Calculated properties

At the B2GP-PLYP-D3(BJ)//ωB97X-D3(BJ) level, the dissociation of gaseous Ru(OH) into Ru and OH (remark: not checked against measurements; an atom's spin-orbit lowering may be too small) shows a bond dissociation energy at 0 K of 3.26 eV. At the DFT (PBEsol) level, wurtzite GaN containing 33.3 at.% gadolinium relative to total cations ((0001) film, -1% epitaxial strain, one Ga32Gd16N48 SQS supercell) (remark: not checked against measurements) shows a lattice constant a of 3.371 Å and a lattice constant c of 5.403 Å. At the HSE06 ΔSCF on r²SCAN+rVV10 geometries level, a surface N atom (bonded to 2 H and 2 Si; donating an H bond to O; 1.0 Å below the adsorbate-free surface's top heavy atom) beside reacted hexafluoroacetylacetone (enol) (split into C5HF6O2 (with no bond to the surface) and H (on N)) on amorphous Si3N4 with 4.3 NH2 and 4.3 NH per nm² (coverage 0.86 per nm²) (remark: its lab check passed, but had no case like this; one small patch, and a learned potential made the glass; the surface is metastable, as it has a lower form; other products may be lower) shows a core-level N 1s binding energy (from the vacuum level of the adsorbate-free surface, calibrated to one measured line) of 403.33 eV and a core-level N 1s binding-energy shift (relative to the substrate's own line) of 2.26 eV. At the HSE06 on r²SCAN+rVV10 geometries level, a vacuum-separated ZrO2 (010) slab containing 6 cation layers and constructed from the monoclinic structure (space group P21/c) (27 Å² surface cell, 2 NH3 added to each of the top and bottom faces) (remark: this method missed its lab check; sensitive to the arrangement of H; the k-mesh can miss a band edge) shows an ionisation energy (from the bulk band edge, mean of both faces) of 5.49 eV.